Crystal  Case  Theory  Remark  +3/+2 transition energy with respect to the valence-band top of monoclinic HfO2 [eV]
an O vacancy with added H near the interface of monoclinic HfO2(001) on amorphous SiO2  0.6 Å into the amorphous SiO2 from interface 1  HSE06  one site in one model; a metastable level; the passivant doesn't stay bonded at the defect; a nearby site is lower; a lower state of another sort isn't counted; includes a wider rearrangement of the stack; this method missed its lab check  4.18